Simulation summary

As4FO6Rb [P1, no. 1] by rev-vdW-DF2 → theoretical density 3.84 g/cm3, ΔE vs. competing phases 49 meV per atom
Co8Ni4P5 [I4/m, no. 87] by DFT-PBE → magnetization M 0.00 μ_B/atom
F9K3NiPd2 [P-3m1, no. 164] by r2SCAN+U → ΔEf -2.31 eV per atom
B4Ba3Cl2O8 [P2/c, no. 13] by r2SCAN+rVV10 → theoretical density 3.65 g/cm3, ΔE vs. competing phases 79 meV per atom, cohesion energy 6.26 eV per atom